Task: estimate the HISS result for a regular Al-O bond near the interface of Al2O3 on As-terminated In0.5Ga0.5As(001) (1.0 Å into the amorphous Al2O3 from interface 1, the upper As-terminated (001) face of In0.5Ga0.5As against Al2O3, total charge 0, reaction: Al-O + HCl → Al-Cl + H-O) (remark: one path at one site in one model; the bonds that change differ from those named; an end point may not be fully relaxed; the path dips below its start; not checked against measurements).
Answer: energy of the initial state relative to the neutral site alone and HCl in the gas 0.69 eV